{"formula": "Bi solute at the Σ9(114)[1-10] STGB in bcc Mo", "case": "1 solute atom per 0.84 nm²", "xc": "PBEsol", "remark": "the same calculation in r2SCAN missed its lab check", "segregation energy at the most stable site, relative to a substitutional site in bulk Mo (negative = favorable segregation) [eV]": -1.95}